Computed values

| compound | case | functional | remark | ¹⁷O C_Q [MHz] |
|---|---|---|---|---|
| underdense amorphous InGaZnO₄ of density 4.75 g/cm³ | O atom (bonded to 2 In and 1 Zn; 3.18 Å from the defect) at an O vacancy holding one H (charge -1; as H on metal; the missing O was bonded to 1 In, 1 Ga and 1 Zn; nearest metals Zn at 1.6 Å, Ga at 2.0 Å, In at 2.5 Å, Ga at 3.2 Å and Zn at 3.7 Å) | LAK on r²SCAN geometries | such values missed their lab check; a learned potential made the glass; metals trap two of the electrons, and in HSE06 such forms are almost never as stable as charge +1 | 5.18 |